First-principles data

r²SCAN+rVV10 predicts that CsHg2Br5 (space group P21/m, no. 11) has a bulk-to-shear modulus ratio of 2.59, a compressional wave velocity of 2.06 km s⁻¹, a transverse acoustic velocity of 1.04 km s⁻¹, an average sound velocity of 1.17 km s⁻¹, a Debye temperature of 108 K and a κ_L,min of 0.22 W/mK.

r²SCAN+rVV10 gives LiAgOsBr6 (space group P-31c, no. 163) an effective mass of electrons of 5.00 mₑ.

r2SCAN meta-GGA gives CaNi12B6 (space group R-3m, no. 166) an unscreened free-electron (Drude) plasma energy of 3.29 eV, an energy of the lowest-lying plasmon of 13.24 eV, a plasmonic figure of merit −ε′/ε″ at 633 nm of 0.32, a total solar absorptance of an opaque surface of 40 %, a VLT (10 nm film) of 28 % and a hyperbolic bandwidth of 0.00 eV.

r2SCAN meta-GGA predicts that BaIrCuZn (space group R3m, no. 160) has a N_5d(E_F) of Ba in states/(eV·Ba atom) of 0.46, a N_5d(E_F) of Ir in states/(eV·Ir atom) of 0.67, a N_3d(E_F) of Cu in states/(eV·Cu atom) of 0.15 and a N_3d(E_F) of Zn in states/(eV·Zn atom) of 0.022.